DFT results

r²SCAN predicts that brittle cleavage parallel to the (111) crystallographic plane of CdSe (F-43m, No. 216) (interlayer spacing 2.65 Å at the cut, Cd termination on one face and Se on the other) (remark: not checked against measurements) has a maximum traction under rigid separation of 10.5 GPa and a separation δ at maximum traction of 0.6 Å.
r²SCAN gives brittle cleavage parallel to the (100) crystallographic plane of InP (F-43m, No. 216) (interlayer spacing 1.48 Å at the cut, P termination on one face and In on the other) (remark: not checked against measurements) a maximum traction under rigid separation of 24.1 GPa and a separation δ at maximum traction of 0.84 Å.